Crystal  Case  Theory  Remark  Result
non-crystalline In–Ga–Zn oxide with [In]:[Ga]:[Zn] = 1:3:2  O atom (bonded to 1 In and 3 Ga at 1.89 to 2.21 Å), defect-free quenched configuration #6  r²SCAN with semicore states  such values missed their lab check; a learned potential made the glass; the sign means little, as η is near 1  ¹⁷O QCC (C_Q) 3.54 MHz
amorphous gallium-zinc oxide (1:5 Ga:Zn)  O atom (bonded to 4 Zn; 3.71 Å from the defect) at interstitial H (charge +1; as a hydroxyl; nearest metals Zn at 2.4 Å, Zn at 2.6 Å, Zn at 3.1 Å, Ga at 3.1 Å and Zn at 3.1 Å)  HSE06 on r²SCAN geometries  such values missed their lab check; a learned potential made the glass  ¹⁷O QCC (C_Q) -1.58 MHz
amorphous In-Ga oxide (In:Ga = 1:5)  O atom (bonded to 1 In and 2 Ga; 2.83 Å from the defect) at interstitial H (charge -1; as H on metal; nearest metals Ga at 1.5 Å, Ga at 2.7 Å, Ga at 2.9 Å, In at 3.2 Å and Ga at 3.3 Å)  DFT (r2SCAN)  such values missed their lab check; a learned potential made the glass; usually not the lowest form at this charge; includes a lasting rearrangement of the glass  ¹⁷O QCC (C_Q) 5.96 MHz; asymmetry η<sub>Q</sub> of the quadrupole coupling tensor 0.26
amorphous gallium-zinc oxide (1:1 Ga:Zn)  O atom (bonded to 1 Ga and 2 Zn; 3.24 Å from the defect) at an O vacancy holding one H (charge +1; as H on metal; the missing O was bonded to 1 Ga and 3 Zn; nearest metals Ga at 1.9 Å, Zn at 2.1 Å, Zn at 2.7 Å, Ga at 2.8 Å and Zn at 3.1 Å)  DFT (r2SCAN)  such values missed their lab check; a learned potential made the glass  ¹⁷O QCC (C_Q) 5.41 MHz; asymmetry η<sub>Q</sub> of the quadrupole coupling tensor 0.79